alpha-Al2O3 (R-3c), Pd on Al's site, charge +1, atom: Al with 6 O at 1.82 to 2.04 Å, 2.7 Å from the defect
functional: r2SCAN ΔSCF
remark: such values missed their lab check, which had only other elements
core-level Al 2p binding-energy shift (relative to the perfect crystal): 0.68 eV
initial-state part of the Al 2p shift (relative to the perfect crystal): 0.74 eV
final-state (screening) part of the Al 2p shift (relative to the perfect crystal): -0.06 eV

Al2O3 on Al0.25Ga0.75N(0001), Al atom (bonded to 3 O at 1.75 to 1.83 Å and 1 Al at 2.54 Å; 1.5 Å from the defect's centre; 3.1 Å into the amorphous Al2O3 from the interface at the N face (000-1) of Al0.25Ga0.75N) at an O vacancy (charge 0; 2.9 Å into the amorphous Al2O3 from the interface at the N face (000-1) of Al0.25Ga0.75N) in a stack
functional: r2SCAN ΔSCF on HSE06 geometries
remark: atoms' shifts narrowly missed their lab check; one small model of the interface; the glass has partly ordered; the frozen core made Al's shifts 12% off in test molecules
core-level Al 2p binding-energy shift (relative to the same atom without the defect): -0.81 eV

wurtzite aluminum nitride, substitutional P on the N site (P_N), charge 0, atom: Al with 3 N at 1.87 to 1.88 Å and 1 P at 2.18 Å, 2.2 Å from the defect
functional: PBEsol ΔSCF on r2SCAN geometries
remark: such values missed their lab check, which had only other elements
core-level Al 2p binding-energy shift (relative to the perfect crystal): -0.46 eV